DFT results

According to HSE06, Au1 Bi12 O28 Ta3 in P1, triclinic has a formation energy of -1.5 eV/atom. According to r²SCAN+rVV10, CaSb2Te4 in R-3m has a net magnetic moment of 0.0 μB/atom. According to r²SCAN+rVV10, Mg3VS4 in P-3m1 has a density of 3.06 g/cm³, an energy above competing phases of 36 meV/atom and a cohesive energy of 4.41 eV/atom. At the r²SCAN level, Al2 F1 O5 Sb1 in Pnma, orthorhombic shows an electronic permittivity by r2SCAN of 3.31.